Simulation summary

Within DFT-PBE, erniggliite (Tl₂As₂SnS₆) (remark: doubtful) is found to have a static k value of 18.8.
rhombohedral LaGaO₃ (No. 167) (ε_[0001] = +0.75%, uniaxial) was studied in DFT (LDA) (remark: doubtful), where its hole eff. mass (directional harmonic avg.) equals 1.588 m_e.
TlNaH₂O₂ (No. 6) was studied in DFT-PBEsol, where its average volume per atom equals 14.3 A^3/atom.
Within SevenNet-l3i5 (machine-learned potential), BiAlPAs (No. 25) is found to have a lowest zone-center optical phonon frequency (negative if imaginary) of 11.86 cm^-1.